pyrochlore Cd2Nb2O7
functional: the study of doping limits (r2SCAN, against HSE06's band edges)
n-type doping limit below the CBM: 0.17 eV

1T-PtS2 (space group P-3m1)
functional: DFT (r2SCAN)
shear modulus μ: 23 GPa
modulus of elasticity: 57 GPa

Sc5Ir4Ge10 (space group P4/mbm)
functional: DFT (r2SCAN)
ΔEf: -0.72 eV/atom

Ag8Al7CrO16 (space group P-3m1)
functional: r2SCANh
largest atom-resolved magnetic moment: 2.43 Bohr magnetons
saturation magnetization: 0.00 T
energetic preference for ferromagnetism over the lowest-lying alternative ordering: -3 meV per magnetic atom

Hf7Sn8OsF48 (space group I4/mmm)
functional: r2SCAN0
theoretical density: 4.11 g/cm3
decomposition energy (negative if stable): 137 meV atom⁻¹

In4Sn3O12 (space group P-1)
functional: DFT (r2SCAN)
V/N: 12.2 Å3/atom

Tm5Ni2In4 (space group Pbam)
functional: DFT (r2SCAN)
ΔEf: -0.62 eV/atom

K2CuP (space group Cmcm)
functional: an optimally tuned hybrid with spin-orbit coupling
computed bandgap: 2.25 eV